Computed values

Calculations on molybdenum-site germanium (site 2 of 2) in β′-molybdenum trioxide (substituted fraction x = 1/8) with LDA (remark: doubtful: it includes the strain energy of another functional's geometry) yield a ΔE_sub of 6.5 eV.